First-principles data

- Ca2RuO4 (space group I4/mmm): MACE-MPA-0 (machine-learned potential) formation energy -2.21 eV per atom
- trigonal NiAgPd2Sn2 intermetallic (space group P3m1, No. 156): PBEsol formation energy -0.34 eV per atom
- tetragonal Zr3Ni4 intermetallic (space group I4/mmm, No. 139): PBEsol formation energy -0.31 eV per atom
- Pb3Se4 (space group C2/m): HSE06 (remark: doubtful: it includes the strain energy of another functional's geometry) formation energy -0.33 eV per atom
- cubic TiIrCo4 intermetallic (space group F-43m, No. 216): PBEsol formation energy -0.24 eV per atom
- Cs2MgCdP2 (space group P-4m2): r2SCAN formation energy -0.63 eV per atom
- tetragonal ordered Cs1.5Rb0.5Se (space group I-42d, No. 122): LDA (remark: doubtful: it includes the strain energy of another functional's geometry) formation energy -1.07 eV per atom
- rhombohedral Ag3HgSe2 (silver mercury selenide) (space group R32, No. 155): HSE06 (remark: doubtful: it includes the strain energy of another functional's geometry) formation energy -0.05 eV per atom
- orthorhombic V2PdPtGe2 (vanadium palladium platinum germanide) (space group Pmc2_1, No. 26): MACE-MPA-0 (machine-learned potential) (remark: not the ground state) formation energy -0.37 eV per atom
- FeNi4 (space group I4/m): r2SCAN formation energy -0.06 eV per atom
- rhombohedral MgNSe3 (space group R-3, No. 148): HSE06+D3(BJ) (remark: doubtful: it includes the strain energy of another functional's geometry) formation energy -0.06 eV per atom
- Pd6AlSb (space group Amm2): r2SCAN formation energy -0.52 eV per atom
- rhombohedral AuAg intermetallic (space group R-3m, No. 166): PET-MAD-S 1.6 (machine-learned potential) formation energy -0.04 eV per atom; vs experiment: Ag0.5Au0.5 (alloy, Fm-3m): formation enthalpy = -0.95 kcal/mol (solid solution)
- Mg2Cd5S5Se2 (space group R3m): PBEsol formation energy -0.77 eV per atom
- rhombohedral MoPt4 intermetallic (space group R-3m, No. 166): RPA@r2SCAN formation energy -0.15 eV per atom
- orthorhombic ordered Sc2SSe0.5Te1.5 (space group Imm2, No. 44): PBEsol formation energy -1.20 eV per atom
- Cr5Si (space group P-3m1): mBEEF (remark: doubtful: it includes the strain energy of another functional's geometry) formation energy 0.11 eV per atom
- orthorhombic CoNiAgCu intermetallic (space group Pmm2, No. 25): HSE06 formation energy 0.11 eV per atom
- tetragonal La5CoSn intermetallic (space group P4/mmm, No. 123): HSE06 (remark: doubtful: it includes the strain energy of another functional's geometry) formation energy -0.21 eV per atom
- trigonal In5AlP4As2 (space group P3m1, No. 156): MS0 (remark: doubtful: it includes the strain energy of another functional's geometry) formation energy -0.32 eV per atom
- orthorhombic B3Al4As6Bi (space group Imm2, No. 44): PET-OMAD-S (machine-learned potential) formation energy 0.02 eV per atom
- Cd3Hg5S4Se4 (space group P3m1): LDA (remark: doubtful: it includes the strain energy of another functional's geometry) formation energy -0.34 eV per atom
- orthorhombic La2CoN3 (lanthanum cobalt nitride) (space group Immm, No. 71): HSE06 formation energy -0.91 eV per atom
- tetragonal BaAgAl3 intermetallic (space group I4mm, No. 107): PBEsol formation energy -0.27 eV per atom